Calculated properties

C on Ga's site with added H near the interface of Al2O3 on cation-terminated In0.5Ga0.5As(001), 2.9 Å into the In0.5Ga0.5As from interface 1, the upper cation-terminated (001) face of In0.5Ga0.5As against Al2O3 by HISS (remark: one site in one model; includes a wider rearrangement of the stack; the defect moves or rebonds away from this site; the same calculation in HSE06 missed its lab check) -> ε(+2/0) − E_VBM, In0.5Ga0.5As 0.24 eV